SevenNet-l3i5 (machine-learned potential) gives Fe5SnAl4 in P4/mmm, #123 a bulk modulus B0 of 176 GPa. SevenNet-0 (machine-learned potential) gives PbTaNO2 in Imma, #74 a bulk modulus B0 of 185 GPa. PET-OMat-S (machine-learned potential) gives MnIr4CuCd2 in P4/mmm, #123 a bulk modulus B0 of 171 GPa. r2SCAN predicts that MgZn2SSe2 in Imm2, #44 has a bulk modulus B0 of 63 GPa. PET-OMAD-S (machine-learned potential) gives In4GaP2As3 in Cm, #8 a bulk modulus B0 of 59 GPa. LDA gives Ag5Pt4Ni in Pmmm, #47 a bulk modulus B0 of 205 GPa. MACE-MPA-0 (machine-learned potential) gives Mn2Fe2Pt3 in Imm2, #44 a bulk modulus B0 of 128 GPa. rVV10 predicts that CuCoSe2 in P-4m2, #115 (in the MnCoSe2 lattice) has a bulk modulus B0 of 25 GPa. PET-MAD-S 1.6 (machine-learned potential) gives AuCu3Sn4 in P-3m1, #164 a bulk modulus B0 of 83 GPa. PBEsol gives Al2SeS in P2/m, #10 a bulk modulus B0 of 30 GPa. SevenNet-0 (machine-learned potential) predicts that Hf4Ru2NiGa in R-3m, #166 has a bulk modulus B0 of 140 GPa. MACE-MPA-0 (machine-learned potential) gives Cd5Be3S7Te in Cm, #8 a bulk modulus B0 of 53 GPa. r2SCAN predicts that Mg2NiCd in Fm-3m, #225 (in the Mg2NiCu lattice) has a bulk modulus B0 of 138 GPa. HSE06+D3 gives PdTe2Br6 in P-1, #2 (remark: doubtful: it relaxed to a cell whose proportions differ from the given one's by over 8%) a bulk modulus B0 of 7 GPa. SevenNet-0 (machine-learned potential) gives LuCr4Cu3O12 in Im-3 a bulk modulus B0 of 204 GPa. MACE-MPA-0 (machine-learned potential) gives Li2HgSiSe3Te in P1, #1 (50% unlike-species pairs, P1 ordering) a bulk modulus B0 of 27 GPa. r2SCAN predicts that Ag2Ge3 in P63/mmc, #194 (remark: doubtful: it relaxed to a cell whose proportions differ from the given one's by over 8%) has a bulk modulus B0 of 70 GPa. PBEsol predicts that Ni5PbGe in P4/mmm (on the lattice of Pt5PbGe) has a bulk modulus B0 of 32 GPa. LDA gives V7Ir in Im-3m a bulk modulus B0 of 239 GPa. rev-vdW-DF2 predicts that ScSeCl in Pmmn has a bulk modulus B0 of 31 GPa. r2SCAN predicts that Sc2Co3Al in P63/mmc, #194 (in the Sc2Co3In lattice) has a bulk modulus B0 of 83 GPa. PET-OMat-S (machine-learned potential) gives Ta3Nb3W4Mo4 in Amm2 (Amm2 order with 67% unlike pairs) a bulk modulus B0 of 230 GPa. MACE-MPA-0 (machine-learned potential) gives MgLaYAl in P-43m, #215 a bulk modulus B0 of 47 GPa. PET-MAD-S 1.6 (machine-learned potential) predicts that Nb5Sn in Cmmm, #65 has a bulk modulus B0 of 144 GPa. PBEsol gives Cd2SnGeP2Bi2 in C2 a bulk modulus B0 of 48 GPa. LDA predicts that Ta2Ni2AlIn in P-4m2, #115 has a bulk modulus B0 of 179 GPa. PBEsol gives TlAlF6 in R-3 a bulk modulus B0 of 32 GPa. optB88-vdW predicts that TlAuSe in P4/nmm (remark: doubtful: it relaxed to a cell whose proportions differ from the given one's by over 8%) has a bulk modulus B0 of 38 GPa. PET-OMat-S (machine-learned potential) predicts that YSc2Ge4 in Immm has a bulk modulus B0 of 75 GPa. LDA gives Cs2SiH6 in Fm-3m, #225 a bulk modulus B0 of 24 GPa. HSE06 predicts that Li3NbO8 in I-42m, #121 has a bulk modulus B0 of 54 GPa. r2SCAN predicts that Ag2InGaS4 in I-42m, #121 has a bulk modulus B0 of 65 GPa.